ordered Ga₀.₇₅Al₀.₂₅P₀.₇₅As₀.₂₅ [R3m, #160], (112̄0) biaxial strain, ε = -4.5% by GFN1-xTB (tight binding) → elastic strain energy 39.79 meV/atom, average in-plane normal stress (+ tensile, − compressive) -6.511 GPa
CdZn₅O₆ [P3m1, #156], (0001) biaxial strain, ε = +0.5% by MACE-MPA-0 (machine-learned potential) → elastic strain energy 0.362 meV/atom, average in-plane normal stress (+ tensile, − compressive) 0.880 GPa
GaAl3N4 [P3m1], +3% biaxial strain in the (0001) plane, other dimensions held by MACE-MPA-0 (machine-learned potential) → elastic strain energy 26.86 meV/atom, average in-plane normal stress (+ tensile, − compressive) 12.54 GPa
GdGa₂AlO₆ [R3, #146], +0.75% strain applied along the [0001] axis by MACE-MPA-0 (machine-learned potential) → elastic strain energy 0.378 meV/atom, uniaxial stress (tension positive) 1.515 GPa
rhombohedral perovskite potassium metaniobate, +0.5% strain applied along the [112̄0] axis by PBE → elastic strain energy 0.036 meV/atom, uniaxial stress (tension positive) 0.179 GPa
ScBN₂ [Cm, #8], (001) biaxial strain, ε = -2% by PBE → elastic strain energy 7.515 meV/atom, average in-plane normal stress (+ tensile, − compressive) -6.132 GPa
Mg6ZnS7 [R-3m], +1.5% uniaxial strain along [0001], other dimensions held by MACE-MPA-0 (machine-learned potential) → elastic strain energy 1.699 meV/atom, uniaxial stress (tension positive) 2.043 GPa
spinel zinc indate, +2% strain applied along the [111] axis by CHGNet 0.3.0 (machine-learned potential) → elastic strain energy 1.965 meV/atom, uniaxial stress (tension positive) 2.400 GPa